DFT results

[rev-vdW-DF2//r2SCAN+rVV10] pristine TiN(100), MoO2Cl2 adsorbed on a full inhibitor layer of methanesulfonic acid (bound by MeSO3H → CH3SO3* + ½ H2; 5.6 per nm²), less one molecule per cell,, surface cell area 1.78 nm² (remark: not checked against measurements; its electronic state is in doubt): molecular ΔE_ads (negative for binding) = -1.19 eV
[HSE06-D3(BJ)//r2SCAN+rVV10] amorphous HfO2 surface with an OH density of 6.7 nm⁻², (cyclopentadienyl)tris(dimethylamido)hafnium adsorbed on a full inhibitor layer of 1-octanethiol (bound by OctSH + OH* → C8H17S* + H2O; 4.2 per nm²), less one molecule per cell,, surface cell area 1.19 nm² (remark: not checked against measurements; one patch of a glass that a learned potential made): molecular ΔE_ads (negative for binding) = -0.86 eV
[r2SCAN+rVV10] methylated amorphous SiO2 with 2.8 Si-CH3/nm² and 1.4 OH/nm² (model of SiOCH), (1,3-cyclohexadiene)(methylcyclopentadienyl)iridium adsorbed on a full inhibitor layer of (dimethylamino)trimethylsilane (bound by SiMe3(NMe2) + H* → SiC3H9* + C2H7N; 0.7 per nm²), surface cell area 1.45 nm² (remark: not checked against measurements; one patch of a glass that a learned potential made; the slab may have a lower form): molecular ΔE_ads (negative for binding) = -0.67 eV